Simulation summary

1. shorted ferroelectric capacitor with P4mm PbZr0.5Ti0.5O3(001) meeting the terminal Ir plane of IrAl(001) at both interfaces, 17 cation planes thick, ending in (Zr,Ti)O2, ordered alloy, CsCl-type IrAl strained to fit the film, abrupt single-domain model: HSE06 band edges on the r²SCAN+rVV10 line-up (remark: this method missed its lab check; the electrode is strained by up to 5.7%; sensitive to the k-mesh; carriers spilled into the film in r2SCAN+rVV10, so barriers and fields reflect a pinned band edge, not the interface) n-type SBH (polarization away from the interface) 1.42 eV, n-type SBH (polarization into the interface) 0.03 eV, hole barrier Φ_h at the interface with negative bound polarization charge 2.14 eV, hole SBH at the interface on the head side of the polarization vector 3.52 eV
2. shorted metal-ferroelectric-metal structure of Pca2_1 Hf0.5Zr0.5O2(001) with Ti-terminated TiN(111) as top and bottom electrodes, 8 cation planes thick, ordered alloy, rock-salt TiN strained to fit the film, abrupt single-domain model, polarization counted from cubic fluorite, with Hf in place of all the outermost cations at its top interface, polarized toward the top interface: TASK on r²SCAN+rVV10 geometries (remark: the same calculation in HSE06 missed its lab check) n-type SBH (polarization away from the interface) 1.15 eV, n-type SBH (polarization into the interface) 1.19 eV, hole barrier Φ_h at the interface with negative bound polarization charge 4.21 eV, hole SBH at the interface on the head side of the polarization vector 4.17 eV
3. a shorted capacitor of polar (Pca21) Hf0.5Zr0.5O2 (111) between Rh(111) electrodes, 6 cation planes thick, ordered alloy, fcc Rh strained to fit the film, abrupt single-domain model, polarization counted from cubic fluorite, with 1/2 H added for each outermost cation at its top interface, polarized toward the top interface: HSE06 band edges on the r²SCAN+rVV10 line-up (remark: this method missed its lab check) n-type SBH (polarization away from the interface) 2.49 eV, n-type SBH (polarization into the interface) 2.59 eV, hole barrier Φ_h at the interface with negative bound polarization charge 3.26 eV, hole SBH at the interface on the head side of the polarization vector 3.16 eV
4. shorted FeCAP made of (001)-oriented Pca21 ZrO2 and W(110) electrodes, 8 cation planes thick, bcc W strained to fit the film, abrupt single-domain model, polarization counted from cubic fluorite, with 1/2 O added for each outermost cation at its top interface, polarized away from the top interface: RPBE on r²SCAN+rVV10 geometries (remark: the same calculation in HSE06 missed its lab check) n-type SBH (polarization away from the interface) 1.30 eV, n-type SBH (polarization into the interface) 1.70 eV, hole barrier Φ_h at the interface with negative bound polarization charge 2.64 eV, hole SBH at the interface on the head side of the polarization vector 2.25 eV
5. wurtzite Ga0.67Sc0.33N(0001) film sandwiched between C-terminated TaC(111) electrodes under short-circuit conditions, 8 cation layers thick, ordered alloy with minority cations in zigzag chains, rock-salt TaC strained to match the film, abrupt interfaces, single domain: HSE06 band edges on the r²SCAN+rVV10 line-up (remark: this method missed its lab check) n-type SBH (polarization away from the interface) 2.22 eV, n-type SBH (polarization into the interface) 2.55 eV, hole barrier Φ_h at the interface with negative bound polarization charge 2.12 eV, hole SBH at the interface on the head side of the polarization vector 1.79 eV
6. W(111)/wz-Al0.86B0.14N(0001)/W(111) heterostructure under short-circuit conditions, 8 cation layers, cation-ordered alloy with the minority species in zigzag chains, body-centered cubic W strained into lattice match with the film, sharp-interface monodomain model: HSE06 band edges on the r²SCAN+rVV10 line-up (remark: this method missed its lab check) n-type SBH (polarization away from the interface) 3.14 eV, n-type SBH (polarization into the interface) 2.40 eV, hole barrier Φ_h at the interface with negative bound polarization charge 2.69 eV, hole SBH at the interface on the head side of the polarization vector 3.43 eV
7. wurtzite Al0.75Y0.25N(0001) film sandwiched between C-terminated TaC(111) electrodes under short-circuit conditions, 8 cation layers thick, ordered alloy with minority cations in zigzag chains, rock-salt TaC strained to match the film, abrupt interfaces, single domain: PBEsol on r²SCAN+rVV10 geometries (remark: the same calculation in HSE06 missed its lab check; the electrode is strained by up to 6.2%) n-type SBH (polarization away from the interface) 0.87 eV, n-type SBH (polarization into the interface) 1.70 eV, hole barrier Φ_h at the interface with negative bound polarization charge 1.85 eV, hole SBH at the interface on the head side of the polarization vector 1.02 eV
8. a shorted capacitor of tetragonal (P4mm) PbTiO3 (001) between Cu(001) electrodes, 16 cation planes thick, ending in TiO2 below and PbO above, fcc Cu strained to fit the film, abrupt single-domain model, polarized toward the top interface, reached by spontaneous reversal from the opposite polarity: RPBE on r²SCAN+rVV10 geometries (remark: the same calculation in HSE06 missed its lab check; the electrode is strained by up to 8.7%; a band edge is near the Fermi level in r2SCAN+rVV10, so carriers may spill into the film) n-type SBH (polarization away from the interface) 0.79 eV, n-type SBH (polarization into the interface) 0.13 eV, hole barrier Φ_h at the interface with negative bound polarization charge 0.96 eV, hole SBH at the interface on the head side of the polarization vector 1.61 eV